Computed values

Crystal  Space group  Method  Result
RbLu(SeO4)2  No. 147  r²SCAN + SOC  spin-orbit-induced spin splitting in the valence band 0.00 meV; VB spin-splitting coefficient α 0.00 eV Å; spin splitting ΔCB 0.00 meV; spin-splitting coefficient αCB 0.00 eV Å
C15H18BrNO3  No. 4  r²SCAN + SOC  spin-orbit-induced spin splitting in the valence band 0.00 meV; spin splitting ΔCB 0.00 meV
K3Sc2InO6  No. 12  r²SCAN + SOC  spin-orbit-induced spin splitting in the valence band 0.00 meV; VB spin-splitting coefficient α 0.00 eV Å; spin splitting ΔCB 0.00 meV; spin-splitting coefficient αCB 0.00 eV Å
NaLaBr4  No. 13  r²SCAN + SOC  spin-orbit-induced spin splitting in the valence band 0.00 meV; VB spin-splitting coefficient α 0.00 eV Å; spin splitting ΔCB 0.00 meV; spin-splitting coefficient αCB 0.00 eV Å
Ca4Nb2O9  No. 2  r²SCAN + SOC  spin-orbit-induced spin splitting in the valence band 0.00 meV; VB spin-splitting coefficient α 0.00 eV Å; spin splitting ΔCB 0.00 meV; spin-splitting coefficient αCB 0.00 eV Å
K3TlIn2Br6  No. 12  r²SCAN + SOC  spin-orbit-induced spin splitting in the valence band 0.00 meV; VB spin-splitting coefficient α 0.00 eV Å; spin splitting ΔCB 0.00 meV; spin-splitting coefficient αCB 0.00 eV Å
Cs2Li2PuO6  R-3m  r²SCAN + SOC  spin-orbit-induced spin splitting in the valence band 0.00 meV; VB spin-splitting coefficient α 0.00 eV Å; spin splitting ΔCB 0.00 meV; spin-splitting coefficient αCB 0.00 eV Å
CsPbAsBr6  No. 149  r²SCAN + SOC  spin-orbit-induced spin splitting in the valence band 65 meV; spin splitting ΔCB 0.00 meV
TlHgI  No. 129  r²SCAN + SOC  spin-orbit-induced spin splitting in the valence band 0.00 meV; VB spin-splitting coefficient α 0.00 eV Å; spin splitting ΔCB 0.00 meV; spin-splitting coefficient αCB 0.00 eV Å
YAgF4  P4/mmm  r²SCAN + SOC  spin-orbit-induced spin splitting in the valence band 0.00 meV; VB spin-splitting coefficient α 0.00 eV Å; spin splitting ΔCB 0.00 meV; spin-splitting coefficient αCB 0.00 eV Å
C10H14B2Cl4N2O4Pt  No. 2  r²SCAN + SOC  spin-orbit-induced spin splitting in the valence band 0.00 meV; VB spin-splitting coefficient α 0.00 eV Å; spin splitting ΔCB 0.00 meV; spin-splitting coefficient αCB 0.00 eV Å
Sn2TeSe  Pmc21  r²SCAN + SOC  spin-orbit-induced spin splitting in the valence band 47 meV; VB spin-splitting coefficient α 0.44 eV Å; spin splitting ΔCB 120 meV
ytterbium(II) bromide  No. 61  r²SCAN + SOC  spin-orbit-induced spin splitting in the valence band 0.00 meV; VB spin-splitting coefficient α 0.00 eV Å; spin splitting ΔCB 0.00 meV; spin-splitting coefficient αCB 0.00 eV Å
CaAlTaO5  No. 15  r²SCAN + SOC  spin-orbit-induced spin splitting in the valence band 0.00 meV; VB spin-splitting coefficient α 0.00 eV Å; spin splitting ΔCB 0.00 meV; spin-splitting coefficient αCB 0.00 eV Å
potassium oxopentachlororhenate(V)  No. 62  r²SCAN + SOC  spin-orbit-induced spin splitting in the valence band 0.00 meV; VB spin-splitting coefficient α 0.00 eV Å; spin splitting ΔCB 0.00 meV; spin-splitting coefficient αCB 0.00 eV Å
Tl2TeI2Br4  No. 87  r²SCAN + SOC  spin-orbit-induced spin splitting in the valence band 0.00 meV; VB spin-splitting coefficient α 0.00 eV Å; spin splitting ΔCB 0.00 meV; spin-splitting coefficient αCB 0.00 eV Å
SrGeSe3  P21/c  r²SCAN + SOC  spin-orbit-induced spin splitting in the valence band 0.00 meV; VB spin-splitting coefficient α 0.00 eV Å; spin splitting ΔCB 0.00 meV; spin-splitting coefficient αCB 0.00 eV Å
C8H8BrNO4S  P-1  r²SCAN + SOC  spin-orbit-induced spin splitting in the valence band 0.00 meV; VB spin-splitting coefficient α 0.00 eV Å; spin splitting ΔCB 0.00 meV; spin-splitting coefficient αCB 0.00 eV Å
C25H32F6NO2PRu  P1  r²SCAN + SOC  spin-orbit-induced spin splitting in the valence band 14 meV; VB spin-splitting coefficient α 0.11 eV Å; spin splitting ΔCB 0.00 meV; spin-splitting coefficient αCB 0.05 eV Å
GaSiSe  No. 166  r²SCAN + SOC  spin-orbit-induced spin splitting in the valence band 0.00 meV; VB spin-splitting coefficient α 0.00 eV Å; spin splitting ΔCB 0.00 meV; spin-splitting coefficient αCB 0.00 eV Å
TlScMo2O8  No. 164  r²SCAN + SOC  spin-orbit-induced spin splitting in the valence band 0.00 meV; VB spin-splitting coefficient α 0.00 eV Å; spin splitting ΔCB 0.00 meV; spin-splitting coefficient αCB 0.00 eV Å
SrY4Si3O13  P63  r²SCAN + SOC  spin-orbit-induced spin splitting in the valence band 0.00 meV; spin splitting ΔCB 1 meV
LN  No. 38  r²SCAN + SOC  spin-orbit-induced spin splitting in the valence band 0.00 meV; spin splitting ΔCB 0.00 meV
KHC4O4F2  No. 57  r²SCAN + SOC  spin-orbit-induced spin splitting in the valence band 0.00 meV; VB spin-splitting coefficient α 0.00 eV Å; spin splitting ΔCB 0.00 meV; spin-splitting coefficient αCB 0.00 eV Å
C3H7O2N  No. 2  r²SCAN + SOC  spin-orbit-induced spin splitting in the valence band 0.00 meV; VB spin-splitting coefficient α 0.00 eV Å; spin splitting ΔCB 0.00 meV; spin-splitting coefficient αCB 0.00 eV Å
SrMgOsO6  No. 149  r²SCAN + SOC  spin-orbit-induced spin splitting in the valence band 1 meV; spin splitting ΔCB 0.00 meV; spin-splitting coefficient αCB 0.09 eV Å
barium tantalum oxynitride  No. 99  r²SCAN + SOC  spin-orbit-induced spin splitting in the valence band 62 meV; spin splitting ΔCB 0.00 meV; spin-splitting coefficient αCB 0.14 eV Å
LuCuZrS4  No. 74  r²SCAN + SOC  spin-orbit-induced spin splitting in the valence band 0.00 meV; VB spin-splitting coefficient α 0.00 eV Å; spin splitting ΔCB 0.00 meV; spin-splitting coefficient αCB 0.00 eV Å
PaGeO4Br  No. 12  r²SCAN + SOC  spin-orbit-induced spin splitting in the valence band 0.00 meV; VB spin-splitting coefficient α 0.00 eV Å; spin splitting ΔCB 0.00 meV; spin-splitting coefficient αCB 0.00 eV Å
silver hexafluorotitanate  No. 136  r²SCAN + SOC  spin-orbit-induced spin splitting in the valence band 0.00 meV; VB spin-splitting coefficient α 0.00 eV Å; spin splitting ΔCB 0.00 meV; spin-splitting coefficient αCB 0.00 eV Å
YAgS2  P-421m  r²SCAN + SOC  spin-orbit-induced spin splitting in the valence band 0.00 meV; spin splitting ΔCB 0.00 meV
CaBiF5  C2/c  r²SCAN + SOC  spin-orbit-induced spin splitting in the valence band 0.00 meV; VB spin-splitting coefficient α 0.00 eV Å; spin splitting ΔCB 0.00 meV; spin-splitting coefficient αCB 0.00 eV Å